* monoclinic hafnium oxide (P21/c), vanadium replacing Hf, charge +2, spin 1/2, about C1 symmetry, nucleus: Hf with 7 O at 2.01 to 2.29 Å, 2.14 Å from the atom with the most spin: HSE (remark: a lower, rearranged state exists) Voronoi spin population of the atom -0.011 electrons, atomic p spin population ρp (PAW sphere) -0.001 electrons, atomic d spin population ρd (PAW sphere) -0.011 electrons